Calculated properties

1. dehydrated surface of amorphous SiO₂ bearing strained, exposed Si centers and 1.4 free OH groups per square nanometer, reaction HfCl4 → HfCl3* + Cl* at a full inhibitor layer of (dimethylamino)trimethylsilane (bound by SiMe3(NMe2) → SiC3H9* + C2H6N*; 0.7 per nm²), 1.45 nm² periodic slab, gas held at 10 Pa: transition-state theory on ωB97M-V//r2SCAN+rVV10 (remark: not checked against measurements; one patch of a glass that a learned potential made; the product can fall back, so it assumes a further step that takes 1 s; the slab has a lower form; with estimated vibrations) log10 of the net turnover frequency in s⁻¹ at 150 °C, neglecting competing reactions 1.1, log10 of the net turnover frequency in s⁻¹ at 250 °C, neglecting competing reactions 0.4, log10 of the net turnover frequency in s⁻¹ at 350 °C, neglecting competing reactions -1.3
2. clean TiN(100) surface, reaction Mo(CO)6 → Mo(CO)5* + CO* at a full inhibitor layer of pyridine (bound by pyridine → C5H4N* + ½ H2; 4.5 per nm²), 1.78 nm² periodic slab, gas held at 10 Pa: transition-state theory on r2SCAN+rVV10 (remark: not checked against measurements; from a constrained structure, not a true saddle; its electronic state is in doubt; the final products' energy is unknown; the inhibitors move aside, over an unknown barrier; with estimated vibrations) log10 of the net turnover frequency in s⁻¹ at 150 °C, neglecting competing reactions -47.8, log10 of the net turnover frequency in s⁻¹ at 250 °C, neglecting competing reactions -39.0, log10 of the net turnover frequency in s⁻¹ at 350 °C, neglecting competing reactions -33.1
3. OH-terminated amorphous HfO₂ (6.7 OH nm⁻²), reaction [C2H2N3]* + HfCp(NMe2)3 → NMe2* + [C2H2N3]Hf(C5H5)(NMe2)2* (HfCp(NMe2)3 = (cyclopentadienyl)tris(dimethylamido)hafnium) at a full inhibitor layer of 1,2,4-triazole (bound by triazole + OH* → C2H2N3* + H2O; 4.2 per nm²), 1.19 nm² periodic slab, gas held at 10 Pa: transition-state theory on rev-vdW-DF2//r2SCAN+rVV10 (remark: not checked against measurements; an unconfirmed saddle; one patch of a glass that a learned potential made; the product can fall back, so it assumes a further step that takes 1 s; with estimated vibrations) log10 of the net turnover frequency in s⁻¹ at 150 °C, neglecting competing reactions -22.7, log10 of the net turnover frequency in s⁻¹ at 250 °C, neglecting competing reactions -19.7, log10 of the net turnover frequency in s⁻¹ at 350 °C, neglecting competing reactions -18.0
4. pristine Ru(0001), reaction Ru(EtCp)2 → C14H17Ru* + H* (by C-H scission; Ru(EtCp)2 = bis(ethylcyclopentadienyl)ruthenium) at a full inhibitor layer of p-toluidine (bound by toluidine → C7H8N* + ½ H2; 1.9 per nm²), 1.57 nm² periodic slab, gas held at 10 Pa: transition-state theory on r2SCAN+rVV10 (remark: not checked against measurements; assumes that the H is carried off; with estimated vibrations) log10 of the net turnover frequency in s⁻¹ at 150 °C, neglecting competing reactions -7.5, log10 of the net turnover frequency in s⁻¹ at 250 °C, neglecting competing reactions -6.4, log10 of the net turnover frequency in s⁻¹ at 350 °C, neglecting competing reactions -5.6
5. pristine W(110), reaction Mo(cht)(CO)3 → Mo(cht)(CO)2* + CO* (Mo(cht)(CO)3 = tricarbonyl(cycloheptatriene)molybdenum) at a full inhibitor layer of ethanol (bound by EtOH → C2H5O* + ½ H2; 6.7 per nm²), less one molecule per cell,, 1.48 nm² periodic slab, gas held at 10 Pa: transition-state theory on rev-vdW-DF2//r2SCAN+rVV10 (remark: not checked against measurements; a higher saddle may lie on the way; a spectator ligand has slipped on or left its metal; from a constrained structure, not a true saddle; the reference layer relaxed to a lower form; with estimated vibrations) log10 of the net turnover frequency in s⁻¹ at 150 °C, neglecting competing reactions -28.2, log10 of the net turnover frequency in s⁻¹ at 250 °C, neglecting competing reactions -23.6, log10 of the net turnover frequency in s⁻¹ at 350 °C, neglecting competing reactions -20.5
6. bare Cu(111), reaction Mo(NtBu)2(NMe2)2 → C12H29MoN4* + H* (by C-H scission; Mo(NtBu)2(NMe2)2 = bis(tert-butylimido)bis(dimethylamido)molybdenum), 1.48 nm² cell, gas at 10 Pa: transition-state theory on optB88-vdW//r2SCAN+rVV10 (remark: r2SCAN+rVV10 missed its lab check on sticking probabilities; assumes that the H is carried off) log10 of the net turnover frequency in s⁻¹ at 150 °C, neglecting competing reactions 0.3, log10 of the net turnover frequency in s⁻¹ at 250 °C, neglecting competing reactions -0.7, log10 of the net turnover frequency in s⁻¹ at 350 °C, neglecting competing reactions -1.3, log10 of the net turnover frequency in s⁻¹ at 450 °C, neglecting competing reactions -1.7